Simulation summary

Q: What does r2SCAN give for the (101) surface of Na2Pd2Ag (space group Immm)?
A: The E_vac − EF is 3.37 eV.

Q: What does r2SCAN+rVV10 give for a (001)-oriented surface of CsPd₂Sb₂ (space group I4/mmm, tetragonal)?
A: The E_vac − EF is 1.41 eV.